compound & space group & system & method & result & experimental value \\
\hline
Zr$_2$NbCN$_2$ & I4mm & - & PBEsol & density of states N(E) averaged over approximately E$_F$ ± 0.2 eV 0.303 states/eV per atom; modulus of rigidity (Hill average) 171.3 GPa; polycrystalline Young's modulus (Hill) 425.3 GPa; C$_{11}$ 484.6 GPa; C$_{12}$ 237.1 GPa; C$_{13}$ 106.6 GPa & - \\
CaF2 & Fm-3m & +3% biaxial strain in the (001) plane & PET-OMat-S (machine-learned potential) & lattice thermal conductivity (κ$_{xx}$ + κ$_{yy}$ + κ$_{zz}$)/3 at room temperature 3.656 W/(m K); phonon thermal conductivity perpendicular to the c-axis at room temperature 3.584 W/(m K); c-axis phonon thermal conductivity κ$_{ph}$ at room temperature 3.799 W/(m K); orientation-averaged phonon thermal conductivity at room temperature for isotopically pure material 3.661 W/(m K) & unstrained CaF2 (Fm-3m): thermal conductivity 9.7 W/(m K); unstrained CaF2 (cubic, Fm-3m): thermal conductivity 9.71 W/(m K) (single crystal, 309 K); unstrained CaF2 (fluorite, Fm-3m): thermal conductivity 10 W/(m K) (273 K) \\